1. Y3RhPt2GaSn2 (Amm2, no. 38): DFT (r2SCAN) Y 4d PDOS per atom integrated over occupied states 2.1, band center ε_4d − EF of occupied Y states -2.69 eV, Rh 4d PDOS per atom integrated over occupied states 8.4, band center ε_4d − EF of occupied Rh states -2.48 eV, Pt 5d PDOS per atom integrated over occupied states 9.0, band center ε_5d − EF of occupied Pt states -3.51 eV
2. SbSe (P-3m1, no. 164): r²SCAN+rVV10 N(EF) with SOC 0.05 per eV per atom
3. cesium europium iodide Cs2EuI4 (I4/mmm, no. 139): r²SCAN+rVV10 V/N 53.2 Å3/atom
4. SnGe4Te5 (Immm, no. 71): r²SCAN+rVV10 V/N 27.3 Å3/atom
5. VSBr (P2_1/m, no. 11): r²SCAN+rVV10 in-plane mh* 2.8 m_0, valence-band density-of-states effective mass 1.4 m_0, hole effective density of states (Nv) at 300 K 4.3e+19 cm⁻³, energy separation to the next valence band of the same spin 0.55 eV, E_VBM − E_VBM(opposite spin) 1.46 eV
6. titanium chromium silicide Ti2CrSi6 (C222, no. 21): DFT (r2SCAN) principal component of the electric field gradient at the titanium site -2.09 ×10²¹ V/m², η of the EFG at Ti 0.52, modulus of the titanium nuclear quadrupole coupling e²Qq/h 12.5 MHz, frequency of the uppermost Ti NQR line 2.60 MHz, principal component of the electric field gradient at the chromium site 2.06 ×10²¹ V/m², η of the EFG at Cr 0.06
7. Mg8AuGa2 (C2/m): DFT (r2SCAN) average Bader charge of Mg 1.40 e, average Bader charge of Au -4.16 e, average Bader charge of Ga -3.52 e
8. Y2CO (R-3m): DFT (r2SCAN) Y 4d PDOS per atom integrated over occupied states 1.7, band center ε_4d − EF of occupied Y states -2.57 eV, C 2p PDOS per atom integrated over occupied states 3.4, band center ε_2p − EF of occupied C states -1.05 eV, O 2p PDOS per atom integrated over occupied states 5.0, band center ε_2p − EF of occupied O states -4.47 eV